Task: estimate the PET-OMat-S (machine-learned potential) result for GeSSeSn (Pmmn) (remark: without LO-TO splitting).
Answer: highest-frequency Γ mode without LO–TO splitting 223 cm^-1

Q: What does AM05 give for V substituting for Sn in Ba3Sn2O7 (I4/mmm) (1 in 4)?
A: The total spin magnetic moment of the cell is 1 μ_B and the maximum atom-resolved spin moment is 0.917 μ_B.

Q: What does r2SCAN+rVV10 give for RhRuZr4 (P4/mmm)?
A: The density of electronic states g(E) within roughly 0.2 eV on either side of the Fermi level is 0.732 states/eV per atom.

Q: What does HSE give for W_Mo (site 3 of 4) in Mo3Ta (P-1) (substitution level 1/24) (remark: doubtful: it includes the strain energy of another functional's geometry)?
A: The substitution energy is 0.13 eV.

Q: What does GGA-PBEsol give for a (0001) film of Mn2Bi3 (about 9 Å thick)?
A: The density of electronic states g(E) within roughly 0.2 eV on either side of the Fermi level is 0.785 states/eV per atom, the spin polarization near E_F is -8.45 % and the maximum atom-resolved spin moment is 3.844 μ_B.

Q: What does PET-OMat-S (machine-learned potential) give for AgAu2Zn (P4/mmm)?
A: The incompressibility is 111 GPa.

Q: What does r2SCAN-L give for TlCdAsBr6 (P312) (remark: doubtful: it includes the strain energy of another functional's geometry)?
A: The formation energy from the elements is -0.86 eV/atom.

Task: estimate the SevenNet-0 (machine-learned potential) result for AsSbSnZn (I212121).
Answer: average volume per atom 29.2 A^3/atom

Q: What does MACE-MPA-0 (machine-learned potential) give for Ca_K (site 2 of 2) in Cu2GeK2S4 (P2/c) (substitution level 1/8)?
A: The substitution energy is -0.53 eV.

Task: estimate the GGA-PBEsol result for AuCa2Mg (P4/mmm) (remark: without LO-TO splitting).
Answer: highest-frequency Γ mode without LO–TO splitting 191 cm^-1

Task: estimate the r²SCAN result for neutral V_Pd (9-fold site) in Al6CaPd4 (P-6m2) (33-atom supercell).
Answer: density of electronic states g(E) within roughly 0.4 eV on either side of the Fermi level 0.328 states/eV per atom

Task: estimate the r2SCAN+rVV10 result for Tl_In (next to 1 P and 3 S) in In5P3S3 (Pm) (substitution level 1/15) (remark: doubtful: it includes the strain energy of another functional's geometry).
Answer: substitution energy 1.31 eV